First-principles data

gaseous Ru(allyl), name: (allyl)ruthenium / r²SCAN-D4//ωB97X-D3(BJ) (remark: not checked against measurements; a ground state's spin is unsure; lacks the spin-orbit correction) / adiabatic electron affinity: 0.50 eV
gaseous SrMe2, name: dimethylstrontium / ωB97M-V without VV10//ωB97X-D3(BJ) (remark: not checked against measurements) / mean static electronic polarizability: 11.0 Å³
amorphous In-Ga-Zn oxide (In:Ga:Zn = 2:1:2), Zn atom (bonded to 4 O; 3.38 Å from the defect) at an O vacancy (charge 0; the missing O was bonded to 1 In, 1 Ga and 2 Zn; nearest metals Zn at 1.6 Å, Ga at 1.8 Å, Zn at 1.8 Å, In at 2.9 Å and Zn at 3.4 Å) / HSE06 on r²SCAN geometries (remark: such values missed their lab check; a learned potential made the glass) / quadrupole coupling C_Q of ⁶⁷Zn: 36.6 MHz
bare (010) surface of NiSi (space group Pnma, b < a and b < c), surface Ni atom (bonded to 4 Si, and to Mo of the adsorbate; 0.1 Å above the adsorbate-free surface's top heavy atom) beside reacted Mo(CO)6 (split into C5MoO5 (on Ni and Si) and CO (on Ni)), θ = 0.89 nm⁻² / r²SCAN+rVV10 (remark: the thin slab distorts; the surface is metastable, as it has a lower form; other products may be lower) / shortest bond length Ni-Si: 2.23 Å / longest bond length Ni-Si: 2.34 Å / bond length Ni-Mo (to the adsorbate): 2.88 Å
one Hf atom on free-standing monolayer 1H-MoS2 with one Mo vacancy, where it lands / r²SCAN+rVV10 / Bader charge of Hf: 1.99 e / Hirshfeld moment of Hf: 0.00 μB / net spin moment: 0 μB / shortest Hf-S distance: 2.49 Å / shortest Hf-Mo distance: 3.22 Å
clean TiN(100), reaction [C5H4N]* + MoO2Cl2 → Cl* + [C5H4N]MoO2Cl* at a full inhibitor layer of pyridine (bound by pyridine → C5H4N* + ½ H2; 4.5 per nm²), A = 1.78 nm², P = 10 Pa / transition-state theory on rev-vdW-DF2//r²SCAN+rVV10 (remark: not checked against measurements; from a constrained structure, not a true saddle; the adsorbed precursor is ionized, so this holds only at about one per cell; the product can fall back, so it assumes a further step that takes 1 s; the top may be a constrained point on the way into the layer; with estimated vibrations) / log10 of the net rate per site in s⁻¹, ignoring competing reactions (250 °C): -23.6 / log10 of the net rate per site in s⁻¹, ignoring competing reactions (400 °C): -21.5 / log10 of the net rate per site in s⁻¹, ignoring competing reactions (550 °C): -20.2
In-Ga-O in the amorphous phase (In:Ga at. ratio 1:2), In atom (neighbours O at 2.09, 2.11, 2.17 and 2.19 Å; H at 2.03 Å; nearest metal Ga at 2.90 Å; 1.8 Å from the defect) at an O vacancy holding one H (charge 0; as H on metal; the missing O was bonded to 2 In and 1 Ga; nearest metals In at 1.8 Å, Ga at 1.9 Å, In at 2.4 Å, Ga at 3.2 Å and Ga at 3.3 Å) / r2SCAN meta-GGA (remark: a learned potential made the glass; it may ionize in a larger cell; this form is never the stable one in HSE06) / net s spin on the atom (in its PAW sphere): 0.018 electrons / net p spin on the atom (in its PAW sphere): 0.021 electrons / net d spin on the atom (in its PAW sphere): 0.013 electrons
YAG (Y3Al5O12) (Ia-3d), interstitial Cu, with the pure elements as reservoirs / rev-vdW-DF2 with HSE06 band edges (remark: a lower state may be missing; not checked against measurements) / formation energy with Fermi level in mid gap: 3.91 eV / most stable charge with Fermi level in mid gap: 1 e
N occupying the oxygen site in amorphous 2:1:1 In-Ga-Zn oxide, O site with bond lengths of 1.91, 1.95 Å (O–Zn) and 2.18, 2.28 Å (O–In) before defect formation, ε<sub>F</sub> at the CBM, μ = ½E(N<sub>2</sub>) and ½E(O<sub>2</sub>) / HSE06 hybrid DFT (remark: a learned potential made the glass; not checked against measurements, and a related check on crystals missed; a single hole may be bound too weakly; one site in one model) / formation energy (charge 0): 4.77 eV
dissociation of adsorbed CH<sub>2</sub>NH into adsorbed CH<sub>2</sub> and NH on Si-terminated hexagonal MoSi<sub>2</sub>(10-11) / rev-vdW-DF2 (remark: not checked against measurements) / reaction energy (each species adsorbed separately): -0.55 eV
the reaction SiH4* → SiH3* + H* on Si-terminated CoSi2(111) precovered with 16.1 Si per nm², 1.12 nm² cell / harmonic transition-state theory on optB88-vdW//rev-vdW-DF2 (remark: the same calculation in rev-vdW-DF2 missed its lab check on clean surfaces' barriers) / log10 of the forward rate constant in s⁻¹ (200 °C): 4.8 / log10 of the forward rate constant in s⁻¹ (300 °C): 5.9 / log10 of the forward rate constant in s⁻¹ (400 °C): 6.7 / log10 of the backward rate constant in s⁻¹ (300 °C, per site at unit coverages): -0.8 / log10 of the reaction probability per collision from the gas (300 °C): -5.7
the aqueous cleavage of the Si-O bond of Si(OH)3-OC2H5 (a cluster model of deposited SiO2) by acid hydrolysis with H3O⁺, 3 further explicit waters, etchant at 1 mol/L, associative path / ωB97M-V/SMD//B3LYP-D4 (remark: this method missed its lab check; probably too high, as the hydronium must stay beside the bond) / Gibbs energy of the reactant complex relative to the separated reactants (25 °C): 29.9 kJ/mol / Gibbs energy of the first transition state relative to the separated reactants (Si-O forms and H transfer, 25 °C): 66.4 kJ/mol / Gibbs energy of the intermediate relative to the separated reactants (adduct, 25 °C): 55.0 kJ/mol / Gibbs energy of the second transition state relative to the separated reactants (Si-O breaks and H transfer, 25 °C): 67.6 kJ/mol / Gibbs energy of the product complex relative to the separated reactants (25 °C): 27.8 kJ/mol
amorphous SiO<sub>2</sub> (densified), one triplet O2 molecule, lowest-energy interstitial site of one cell, centre 2.79 Å from the nearest pristine host atom, shortest nonbonded contact O···O 2.75 Å, static configuration / r²SCAN+rVV10 (remark: the glass is a bond-switching model; the search can miss sites where the gas takes an electron or reacts) / Bader charge of the molecule: -0.02 e / share of the free molecule's spin that stays on it: 0.99 / bond length in the molecule: 1.225 Å / largest displacement of an atom of the glass: 0.06 Å / strain energy of the glass: 0.01 eV
AlN(0001) with 0.75 ML NH<sub>2</sub> + 0.25 ML NH<sub>3</sub> on the surface Al atoms, reaction N-H* + MoCp2H2 → N-MoH(C5H5)2* + H2 (MoCp2H2 = bis(cyclopentadienyl)dihydridomolybdenum), A = 1.00 nm², P = 10 Pa / transition-state theory on rev-vdW-DF2//r²SCAN+rVV10 (remark: this method missed its lab check on sticking probabilities; a higher saddle may lie on the way; an upper limit; other bonds change too; the polar slab has an unscreened field; with estimated vibrations) / log10 of the net rate per site in s⁻¹, ignoring competing reactions (150 °C): -35.5 / log10 of the net rate per site in s⁻¹, ignoring competing reactions (250 °C): -28.8 / log10 of the net rate per site in s⁻¹, ignoring competing reactions (350 °C): -24.3 / log10 of the net rate per site in s⁻¹, ignoring competing reactions (450 °C): -20.9
gas-phase dissociative ionization e⁻ + Hf(EtCp)(NMe2)3 → Hf(EtCp)(NMe2)2 + NMe2⁺ + 2 e⁻ / B2GP-PLYP-D3(BJ)//ωB97X-D3(BJ) (remark: not checked against measurements; a ground state's spin is unsure; the ion is taken intact, though it has a lower isomer) / thermochemical threshold energy at 0 K: 12.78 eV
the reaction BHF2* → BF2* + H* on Rh(111) / rev-vdW-DF2 (remark: this method missed its lab check; no saddle, as the path falls straight to the products; a reactant or product has no intact minimum) / energy of the proposed path's top relative to the gas-phase reactant: -0.20 eV
clean Si(001)-(2×1) apart from the reaction site, reaction PH* → P* + H* (decomposition of an adsorbed fragment; the group's H moves to a surface Si atom that is two bonds from its site) bridging the two atoms of one dimer (Si and Si), 2.36 nm² slab cell / HSE06-D3(BJ)//r²SCAN+rVV10 (remark: not checked against measurements; the path was followed in a higher electronic state) / reaction energy: 0.12 eV
gaseous Rh(hfac)(CO), name: carbonyl(hexafluoroacetylacetonato)rhodium / B2GP-PLYP-D3(BJ)//ωB97X-D3(BJ) / electronic energy of the triplet relative to the singlet: 0.44 eV
gaseous Te(NMe2)2, name: bis(dimethylamido)tellurium / ωB97M-V without VV10//ωB97X-D3(BJ) (remark: not checked against measurements) / mean static electronic polarizability: 16.2 Å³
Mg/Si co-substituted AlN in the layered hexagonal phase, kept flat, with cation-site fractions of 16.7% and 16.7%, respectively, zero stress, one Al<sub>32</sub>Mg<sub>8</sub>Si<sub>8</sub>N<sub>48</sub> special quasirandom structure (SQS) / DFT-LDA (remark: not checked against measurements) / lattice constant a: 3.290 Å / lattice constant c: 4.107 Å
gaseous ZnH(SiMe3), name: hydrido(trimethylsilyl)zinc / ωB97M-V//ωB97X-D3(BJ) (remark: the ion is at best metastable) / Zn 4s share of the extra electron's orbital in the relaxed anion: 20 % / Si 3p share of the extra electron's orbital in the relaxed anion: 16 % / H 1s share of the extra electron's orbital in the relaxed anion: 7 % / Si 3s share of the extra electron's orbital in the relaxed anion: 4 % / share of the extra electron's orbital in the relaxed anion that lies outside the free atoms' occupied shells: 48 % / root-mean-square radius of the extra electron's orbital in the relaxed anion: 2.6 Å
CH<sub>3</sub>O-covered Ir(111), simulation cell of 1.03 nm² in the surface plane / rev-vdW-DF2 (remark: a forced packing, past saturation) / mean formation energy per adsorbate (11.6 per nm², against CH4(g), H2O(g) and H2(g)): 1.83 eV
the gas-phase reaction Al(CH3CH(CH2)CH3)2(dmap) → Al(CH3NCH2CH(CH3)O)(CH3CH(CH2)CH3)2 + CH3, dmap: 1-dimethylamino-2-propoxide / r²SCAN-D4//PBE0-D3(BJ) (remark: not checked against measurements) / reaction enthalpy at 298 K: 273.1 kJ/mol
InGaZnO<sub>4</sub> (amorphous, low density, 5.53 g/cm³), O atom (bonded to 2 Ga and 1 Zn; 3.41 Å from the defect) at an O vacancy holding one H (charge -1; as H on metal; the missing O was bonded to 1 In, 2 Ga and 1 Zn; nearest metals Ga at 1.8 Å, In at 2.5 Å, Ga at 2.5 Å, Zn at 2.7 Å and Zn at 2.9 Å) / r2SCAN meta-GGA (remark: such values missed their lab check; a learned potential made the glass; it may ionize in a larger cell; metals trap two of the electrons, and in HSE06 such forms are almost never as stable as charge +1; includes a lasting rearrangement of the glass) / quadrupole coupling C_Q of ¹⁷O: 4.97 MHz / field-gradient asymmetry η: 0.54
Al<sub>2</sub>O<sub>3</sub>/In<sub>0.5</sub>Ga<sub>0.5</sub>As(001) stack (As-terminated substrate), O on As's site with added H (charge 0; 4.4 Å into the In0.5Ga0.5As from the interface; nearest its centre are H at 0.5 Å, O at 0.5 Å and Ga at 2.1 Å) in a stack / PBEsol on HSE06 geometries (remark: atoms' shifts narrowly missed their lab check; one small model of the interface; the alloy is an ordered stand-in) / initial-state Ga 2p binding-energy shift caused by the defect (one atom 2.1 Å from the defect's centre): -0.06 eV / initial-state In 3d binding-energy shift caused by the defect (one atom 2.4 Å from the defect's centre): 0.14 eV / initial-state Ga 2p binding-energy shift caused by the defect (one atom 2.7 Å from the defect's centre): -0.84 eV / initial-state In 3d binding-energy shift caused by the defect (one atom 3.4 Å from the defect's centre): 0.36 eV / initial-state As 3d binding-energy shift caused by the defect (one atom 3.6 Å from the defect's centre): 0.03 eV / initial-state As 3d binding-energy shift caused by the defect (one atom 3.7 Å from the defect's centre): -0.05 eV
NbN (niobium nitride) (Fm-3m, No. 225), fully relaxed (110)[1-10] shear deformation / DFT (PBEsol) (remark: not checked against measurements; in r2SCAN the structure is unstable, or nearly so, even before it's strained; earlier instabilities weren't tested) / engineering shear strain at the peak stress: 17.5 %
gas-phase dissociative ionization e⁻ + CoCp(CO)(NH3) → CoCp(NH3)⁺ + CO + 2 e⁻ / r²SCAN-D4//ωB97X-D3(BJ) (remark: not checked against measurements; a ground state's spin is unsure) / thermochemical threshold energy at 0 K: 7.49 eV
bare TiSi<sub>2</sub>(001) in the C54 phase, reaction HfCl4 → HfCl4* (between the inhibitors) at a full inhibitor layer of (dimethylamino)trimethylsilane (bound by SiMe3(NMe2) → SiC3H9* + C2H6N*; 1.3 per nm²), lateral cell area: 1.57 nm² / optB88-vdW//r²SCAN+rVV10 (remark: not checked against measurements; the inhibitors move aside, over an unknown barrier; the slab has a lower form; the top may be a constrained point on the way into the layer) / transition-state energy (relative to the separated reactants): -0.66 eV / activation barrier (from the adsorbed state): 0.02 eV
monoclinic hafnium oxide (P2<sub>1</sub>/c, No. 14), Ru interstitial, charge +1, spin 1/2, about Ci symmetry, nucleus: Hf with 7 O at 2.07 to 2.26 Å and 1 Ru at 2.52 Å, 2.52 Å from the atom with the most spin, mean of 2 alike / HSE06 hybrid DFT (remark: hardly checked against measurements for such a metal; the isotropic part lacks core polarization) / principal ¹⁷⁷Hf hyperfine value (smallest in size): -1.22 MHz / principal ¹⁷⁷Hf hyperfine value (middle in size): -1.79 MHz / principal ¹⁷⁷Hf hyperfine value (largest in size): -2.35 MHz
a shorted capacitor of wurtzite GaN (0001) between Ti-ended TiC(111) electrodes, 8 cation planes thick, rock-salt TiC strained to fit the film, abrupt single-domain model, planes counted from the interface that the polarization points away from / r²SCAN+rVV10 (remark: not checked against measurements) / mean cation Bader charge in cation plane 1: 1.59 e / mean cation Bader charge in cation plane 2: 1.61 e / mean cation Bader charge in cation plane 3: 1.62 e / mean cation Bader charge in cation plane 4: 1.62 e / mean cation Bader charge in cation plane 5: 1.62 e / mean cation Bader charge in cation plane 6: 1.62 e
gaseous BH(NEt2), name: (diethylamido)hydridoboron / binary-encounter-Bethe (BEB) theory on Hartree-Fock orbitals with an ωB97M-V threshold (remark: not checked against measurements) / total electron-impact ionization cross section at 8 eV: 0.129 Å² / total electron-impact ionization cross section at 10 eV: 0.471 Å² / total electron-impact ionization cross section at 12 eV: 0.920 Å² / total electron-impact ionization cross section at 15 eV: 1.95 Å² / total electron-impact ionization cross section at 20 eV: 5.06 Å² / total electron-impact ionization cross section at 30 eV: 9.90 Å²
reaction Cu(acac)2* → Cu(acac)* + acac* on Al-terminated θ-CuAl2(001) precovered with 2.7 CH3CH(CH2)CH3 per nm², 1.83 nm² cell, acac: acetylacetonate / optB88-vdW//rev-vdW-DF2 (remark: the same calculation in rev-vdW-DF2 missed its lab check on clean surfaces' barriers; the surface itself rearranges; the layer rearranges into a higher form than its reference, and a lower one may exist; the search may have missed a lower arrangement of the layer) / energy of the transition state relative to the gas-phase reactant: -4.58 eV